DFT results

PFO(a) → PF(a) + O(a) on the Co(0001) facet; optB88-vdW//rev-vdW-DF2 (remark: not checked against measurements); ΔrE for separately adsorbed species: -0.24 eV
gaseous digermane (Ge2H6), Ge atom (bonded to 3 H and Ge; one of 2 alike), one molecule in free space; all-electron r2SCAN ΔSCF on r2SCAN+rVV10 geometries; Ge 3d5/2 binding energy shift relative to Ge bonded to 4 H in gas-phase GeH4: -0.48 eV